Calculations on F adsorbed on clean InP(110), coverage 8.2 nm⁻² (1.47 nm² cell) with r2SCAN+rVV10 (remark: a rebuilt layer, which a real surface needn't reach; from a provisional projection) yield a baseline mean ICOHP per surviving In–P back bond, prior to modification, surface In that goes on to bond 1 added F of -4.62 eV and a post-modification mean ICOHP of surviving back bonds to P at surface In bonded to 1 added F of -4.49 eV.